Simulation summary

When a bilayer of SnSSe (Se-Sn-S from the bottom) on SnSSe (S-Sn-Se from the bottom) with its upper layer shifted 5/6 of the cell's long diagonal from AbC CaB stacking (sites lettered from the bottom, anions in capitals, AbC AbC is at 1/3) is calculated with r2SCAN+rVV10 (remark: not checked against measurements), the bilayer energy minus that of the AbC AbC stacking sequence is 50.54 meV per unit cell and the interlayer distance between facing atomic planes is 3.613 angstrom.
When a vertically stacked bilayer of SnSSe over SnSe2 (SnSSe ordered S-Sn-Se from below) in AbC BcA stacking (sites lettered from the bottom, anions in capitals, strained to a common lattice) is calculated with HSE06-D3(BJ) on r2SCAN+rVV10 geometries (remark: not checked against measurements; sensitive to the layer spacing, which this method didn't relax), the bilayer energy minus that of the AbC AbC stacking sequence is 27.15 meV per unit cell.
When a bilayer of HfSSe (Se-Hf-S from the bottom) on HfSSe (S-Hf-Se from the bottom) in AbC CaB stacking (sites lettered from the bottom, anions in capitals) is calculated with HSE06-D3(BJ) on r2SCAN+rVV10 geometries (remark: not checked against measurements; sensitive to the layer spacing, which this method didn't relax), the bilayer energy minus that of the AbC AbC stacking sequence is 132.60 meV per unit cell.
When a HfS2-supported HfSSe layer (Se-Hf-S upward) in AbC CaB registry (sites lettered from the bottom, anions in capitals, strained to a common lattice) is calculated with optB86b-vdW (remark: not checked against measurements; sensitive to the choice of valence shells), the bilayer energy minus that of the AbC AbC stacking sequence is 78.33 meV per unit cell and the interlayer distance between facing atomic planes is 3.568 angstrom.
When an upper-layer-shifted ZrSSe/ZrSe2 bilayer, 5/12 of the long diagonal from AbC CaB, with ZrSSe on top ordered Se-Zr-S from the bottom (sites lettered from the bottom, anions in capitals, strained to a common lattice, AbC AbC is at 1/3) is calculated with r2SCAN+rVV10 (remark: not checked against measurements), the bilayer energy minus that of the AbC AbC stacking sequence is 13.16 meV per unit cell, the interlayer distance between facing atomic planes is 3.154 angstrom and the potential step (top vacuum minus bottom vacuum) is 82.7 mV.
We ran r2SCAN+rVV10 on a parallel bilayer of CdI2-type ZnBr2 on PtSe2 midway between AbC AbC and AbC BcA stacking (sites lettered from the bottom, anions in capitals, strained to a common lattice) (remark: not checked against measurements) and found that its bilayer energy minus that of the AbC AbC stacking sequence is 11.24 meV per unit cell, its interlayer distance between facing atomic planes is 3.352 angstrom and its potential step (top vacuum minus bottom vacuum) is 161.1 mV.